Computed values

Al(N(CH3)2)(acac) adsorbed on Al-terminated θ-CuAl2(001), acac: acetylacetonate / rev-vdW-DF2 / longest C-O bond length within the adsorbate 1.52 Å / Al-N bond length within the adsorbate 1.94 Å / longest C-N bond length within the adsorbate 1.49 Å
Ru(tmm)(CO)3 adsorbed on Ru(0001) precovered with 1.9 tmm per nm², 1.59 nm² cell, tmm: trimethylenemethane / rev-vdW-DF2 / longest C-O bond length within the adsorbate 1.27 Å
Zn(C$_2$H$_5$)(acac) surface species on the (111) facet of Rh, acac: acetylacetonate / rev-vdW-DF2 / longest C-O bond length within the adsorbate 1.37 Å
MoCp(CO)2(NO) adsorbed on Mo(110) precovered with 4.6 H per nm², supercell area of 1.75 nm² / rev-vdW-DF2 / longest C-O bond length within the adsorbate 1.36 Å / Mo-N bond length within the adsorbate 2.00 Å / N-O bond length within the adsorbate 1.48 Å